| Formula | Space group | Case | Method | Surface energy per unit area [J/m²] |
|---|---|---|---|---|
| DyMoO₄Cl (001) surface | C2/m | outermost layer O, subsurface Mo | r2SCAN meta-GGA | 0.35 |
| Yb₂MgSi₂ (100) surface | P4/mbm | outermost layer half a layer of Mg, subsurface Si | r2SCAN meta-GGA | 1.39 |
| PdSeO₄ (111̄) surface | C2/c | outermost layer O (out of SeO₂), subsurface SeO (out of SeO₂) and O | r2SCAN meta-GGA | 0.49 |
| Sr₂CoAuN (001) surface | P4/mmm | outermost layer half a layer of CoAu, subsurface Sr₂N | r2SCAN meta-GGA | 1.11 |